Computed values

Cd3HgZn2Te6 (space group Cm) by r2SCAN -> heat of formation -0.48 eV per atom
Sc2Ge2S5 (space group P-3m1) by r2SCAN (remark: doubtful: it includes the strain energy of another functional's geometry) -> heat of formation -1.26 eV per atom
Cr2Fe2Ni (space group Fmm2, #42) by LDA (remark: doubtful: it includes the strain energy of another functional's geometry) -> heat of formation 0.09 eV per atom
SrGeN2 (space group P4/nmm) by PBEsol (remark: doubtful: it includes the strain energy of another functional's geometry) -> heat of formation -0.49 eV per atom
ordered PtGe0.25Si0.75 (space group Pm, #6) by PBE (remark: doubtful: it includes the strain energy of another functional's geometry) -> heat of formation -0.60 eV per atom
SiAl2 (space group P-3m1, #164) by PBE -> heat of formation 0.15 eV per atom
B20 CoGe (space group P213) by r2SCAN (remark: doubtful: it includes the strain energy of another functional's geometry) -> heat of formation -0.05 eV per atom
Zr10Sn7 (space group P-31m, #162) by PBEsol -> heat of formation -0.66 eV per atom
Pb2BiTaO6 (space group Pmm2, #25) by PBE (remark: doubtful: it includes the strain energy of another functional's geometry) -> heat of formation -1.71 eV per atom
W2TaN3 (space group P-6m2, #187) by LDA -> heat of formation -0.85 eV per atom
CaSnSe2 (space group R-3m, #166) by MACE-MPA-0 (machine-learned potential) -> heat of formation -1.19 eV per atom
ZrCu (space group P4/nmm, #129) by PBEsol -> heat of formation -0.13 eV per atom
Hf3Al3C5 (space group P6_3/mmc, #194) by SevenNet-0 (machine-learned potential) -> heat of formation -0.65 eV per atom
ordered Ge1.5Si1.5N4 (space group P-6, #174) by WC (remark: doubtful: it includes the strain energy of another functional's geometry) -> heat of formation -0.68 eV per atom
Mn3NiN (space group P-4m2, #115) by PBEsol -> heat of formation -0.27 eV per atom
InGaAlP3 (space group P3m1) by PET-OMat-S (machine-learned potential) -> heat of formation -0.40 eV per atom